DFT results

[r²SCAN] Ga₈As₇P (F-43m): highest longitudinal piezoelectric constant e = 0.27 C/m², maximum d_33 over all directions = 2.2 pC/N, highest piezoelectric d constant for shear deformation = 3.8 pC/N, hydrostatic d coefficient magnitude = 0.0 pC/N, piezoelectric voltage constant g_33 maximized over crystal orientation = 18.3 mV m/N, largest electromechanical coupling k_t² = 0.4 %
[r²SCAN with spin–orbit coupling] Zn(HSeO₃)₂·2H₂O (P2₁/c), electron carriers: maximum PF/τ at 300 K = 8.9 ×10¹⁰ W/(m K² s), maximum PF/τ at 600 K = 19 ×10¹⁰ W/(m K² s), maximum PF/τ at 900 K = 24 ×10¹⁰ W/(m K² s)
[r²SCAN] Y₃InS₆ (Pnnm): Y-projected mean phonon frequency = 141 1/cm, In-projected mean phonon frequency = 122 1/cm, S-projected mean phonon frequency = 235 1/cm
[HSE06 with spin–orbit coupling] rhombohedral tetraaluminium tricarbide, electron carriers: Seebeck coefficient (1e+18 cm⁻³ doping, 900 K) = -665 μV K⁻¹, Seebeck coefficient (1e+19 cm⁻³ doping, 900 K) = -467 μV K⁻¹, Seebeck coefficient (1e+20 cm⁻³ doping, 900 K) = -273 μV K⁻¹, Seebeck coefficient (1e+21 cm⁻³ doping, 900 K) = -94 μV K⁻¹
[r²SCAN with spin–orbit coupling] CsSbS₂ (P2₁/c), electron carriers: Seebeck coefficient (1e+18 cm⁻³ doping, 600 K) = -612 μV K⁻¹, Seebeck coefficient (1e+19 cm⁻³ doping, 600 K) = -414 μV K⁻¹, Seebeck coefficient (1e+20 cm⁻³ doping, 600 K) = -216 μV K⁻¹, Seebeck coefficient (1e+21 cm⁻³ doping, 600 K) = -37 μV K⁻¹
[r²SCAN] alpha-pentatantalum trisilicide, temp. 600 K (remark: metallic, and in good metals electrons carry most of the heat; by r2SCAN, their part is 9.9 W/(m K) at 300 K; the lattice part leaves out scattering by electrons, so may be too high): a-axis κ_ph within one 100 nm crystallite = 3.8 W m-1 K-1, lattice thermal conductivity along the b axis within a single 100 nm grain = 3.8 W m-1 K-1, c-axis lattice thermal conductivity of a single 100 nm grain = 4.3 W m-1 K-1
[r²SCAN] K₆Ge₂O₇ (P2₁/c): largest electro-optic tensor element r_ij = 0.00 pm/V, largest product of the cubed refractive index and the Pockels coefficient = 0.00 pm/V, max. EO figure of merit n³r/ε_r (ε_r parallel to the field) = 0.00 pm/V
[r²SCAN] ABW-type CsAlSiO₄: highest longitudinal piezoelectric constant e = 0.22 C/m², hydrostatic d coefficient magnitude = 0.6 pC/N, largest electromechanical coupling k_t² = 0.6 %, thin-film piezo coefficient e31f (max.) = 0.35 C/m², highest figure of merit for piezoelectric energy harvesting = 2.0 GPa